First-principles data

* Ti(HBr)(NH)Br* on N/Ti-terminated TiN(100): RPBE//rev-vdW-DF2 (remark: the same calculation in rev-vdW-DF2 missed its lab check) formation energy ΔE$_f$ with respect to solid titanium and gaseous HBr, NH$_3$ and H$_2$ -1.67 eV
* peroxide defect formed by hole self-trapping (charge state +2) in amorphous In-Ga-Zn-O (In:Ga:Zn = 1:4:1), on atoms within a few Å of an O site at the top of the valence band, originally bonded to Ga at 1.84 Å, Zn at 2.04 Å, Ga at 2.18 Å, In at 2.27 Å, Fermi level at the conduction band minimum, against the perfect film: HISS (remark: a learned potential made the glass; not checked against measurements, and a related check on crystals missed; one site in one model; includes a lasting rearrangement of the glass) E$_{form}$, charge state +2 4.63 eV